* Ti₂CdBr₄ (C2/m): r2SCAN+rVV10 average Cd-site bond length (10 nearest neighbors) 3.802 Å